Simulation summary

r²SCAN+rVV10 gives Ac3AsS5Cl2 (Cc) a mean Bader effective charge QB of Ac of 2.14 e, a mean Bader effective charge QB of As of 0.80 e, a mean Bader effective charge QB of S of -1.13 e and a mean Bader effective charge QB of Cl of -0.80 e. r2SCAN meta-GGA gives CrCuBaSe3 (P21/m) an E_above_hull of 17 meV per atom, a cohesive energy Ec of 4.03 eV atom⁻¹ and a calculated density of 5.80 g/cm³. r2SCAN meta-GGA gives DyPd2Ge (Pnma) an electronic density of states at the Fermi level N(EF) of 0.32 per eV per atom. r2SCAN meta-GGA predicts that Sr3VO6 (Cmc21) has a principal EFG component Vzz at the V site of -3.07 ×10²¹ V/m², a V quadrupolar asymmetry parameter ηQ of 0.10, a magnitude of the V quadrupole coupling constant of 3.86 MHz and a highest pure quadrupole resonance frequency of vanadium of 0.827 MHz. r2SCAN meta-GGA gives ScY2As2 (P4/mbm) a N_4d(EF) of Y in states/(eV·Y atom) of 0.86, a N_3d(EF) of Sc in states/(eV·Sc atom) of 1.38, a N_4s(EF) of As in states/(eV·As atom) of 0.006 and a N_4p(EF) of As in states/(eV·As atom) of 0.057. r²SCAN+rVV10 predicts that AlN2H6F3 (C2/m) has an E_above_hull of 3 meV per atom, a cohesive energy Ec of 4.10 eV atom⁻¹ and a calculated density of 2.14 g/cm³. r2SCAN meta-GGA gives Zn4IrGd (F-43m) a m*_DOS (electrons) of 2.4 mₑ, an effective conduction band density of states (300 K) of 9.2e+19 per cm³, an energy offset of the next same-spin conduction band of 0.32 eV, an effective mass of holes of 0.19 mₑ, a density-of-states mass md* for holes of 0.67 mₑ and an effective density of states at the valence band edge at 300 K of 1.4e+19 per cm³. r²SCAN+rVV10 gives BaSc2Se4 (Cmcm) a principal EFG component Vzz at the Ba site of 5.75 ×10²¹ V/m², a Ba quadrupolar asymmetry parameter ηQ of 0.66, a magnitude of the Ba quadrupole coupling constant of 32.8 MHz, a highest pure quadrupole resonance frequency of barium of 17.6 MHz, a principal EFG component Vzz at the Sc site of -2.89 ×10²¹ V/m² and a Sc quadrupolar asymmetry parameter ηQ of 0.33. r2SCAN meta-GGA gives Pr5Si2O17Se3F (P-1) a mean Bader effective charge QB of Pr of 2.33 e, a mean Bader effective charge QB of Si of 3.30 e, a mean Bader effective charge QB of Se of 2.07 e, a mean Bader effective charge QB of O of -1.39 e and a mean Bader effective charge QB of F of -0.82 e. r2SCAN meta-GGA gives Cr5InSe8 (Cm) a magnetic polarization J of 0.57 T. r²SCAN+rVV10 gives In2Se5 (I4/m) a theoretical smallest valence-to-conduction band separation at the same k-point of 1.79 eV. r²SCAN+rVV10 gives Rb3AgSe4 (Immm) a heat of formation of -0.8 eV atom⁻¹. r2SCAN meta-GGA gives InCu4Ba2Ge3 (P-4m2) a ratio of absorption cross-section to particle volume for a small sphere suspended in water at wavelengths of 400 to 700 nm of 23 μm²/μm³ and a ratio of absorption cross-section to particle volume for a small sphere suspended in water at wavelengths of 700 to 1350 nm of 6.9 μm²/μm³. r²SCAN+U predicts that RuCuSrO6 (C2) has a principal EFG component Vzz at the Sr site of 4.25 ×10²¹ V/m², a Sr quadrupolar asymmetry parameter ηQ of 0.51, a magnitude of the Sr quadrupole coupling constant of 31.3 MHz, a highest pure quadrupole resonance frequency of strontium of 5.11 MHz, a principal EFG component Vzz at the Cu site of -14.6 ×10²¹ V/m² and a Cu quadrupolar asymmetry parameter ηQ of 0.22. r2SCAN meta-GGA predicts that Nb5W4Rh (P4/mmm) has a N_4d(EF) of Nb in states/(eV·Nb atom) of 0.44, a N_5d(EF) of W in states/(eV·W atom) of 0.49 and a N_4d(EF) of Rh in states/(eV·Rh atom) of 0.58. r2SCAN meta-GGA predicts that IrSrO3 (C2/c) has a Curie temperature TC of 275 K, a TMF of 428 K, a paramagnetic Curie temperature θp of 428 K and a spin-wave bandwidth of 626 meV.